[r²SCAN+rVV10] LiNbO3-type ZnGeO3 [R3c], As substituting for Zn, 1 in 8 (remark: doubtful: it includes the strain energy of another functional's geometry): substitution energy E_sub = 4.56 eV
[DFT (r2SCAN)] ZrTiGeSi₃ [C2, No. 5]: V/N = 15.8 Å^3/atom
[HISS+SOC] TiTaZnC [R3m, No. 160], (11-20) slab, t_film = 9.2 Å: calculated energy band gap = 0.00 eV
[DFT (r2SCAN)] ordered Sn₀.₅Ge₀.₅Te [Cm, No. 8], (010) slab, t_film = 10.7 Å: IP = 4.81 eV
[PET-MAD-S 1.6 (machine-learned potential)] Mg₆AuGa [I4/mmm, No. 139]: ΔHf = -0.18 eV per atom
[HSEsol] Ca₂MnI₆ [P-31m, No. 162], 2D slab, 1-layer-thick film: calculated energy band gap = 4.19 eV
[hybrid DFT (HSE06)] Hf₂TiNbSi₈ [C222, No. 21], neutral hafnium antisite on the silicon site (next to 3 Hf, 1 Nb, 9 Si and 1 Ti), periodic cell with 36 atoms: density of states within about 0.4 eV of the Fermi energy = 0.264 states/eV per atom
[DFT (r2SCAN)] RhPO₅ [C2/c, No. 15]: density of states within about 0.4 eV of the Fermi energy = 0.378 states/eV per atom, spin polarization near the Fermi level = -27.82 %, largest local magnetic moment (spin contribution) = 0.558 μB
[DFT (r2SCAN)] potassium tribromide [R-3m, No. 166]: V/N = 47.1 Å^3/atom
[HSE12s] HgZn₃STe₃ [P3m1, No. 156], (11-20) slab, t_film = 4.2 Å: calculated smallest direct gap = 3.189 eV
[r²SCAN+SOC] Ir₃B₂ [Fdd2, No. 43], (010) slab, t_film = 12.0 Å: E_vac − EF = 5.20 eV
[DFT-LDA] SrAg₂Al₃ [P6/mmm, No. 191], copper atom occupying a silver lattice site, 1-in-12 replacement: density of states within about 0.4 eV of the Fermi energy = 0.292 states/eV per atom